crystal  space group  functional  softest optical mode frequency at q = 0 (negative if unstable) [cm⁻¹]
Sr4SeS2Te  Pmmm  hybrid DFT (HSE06)  54.43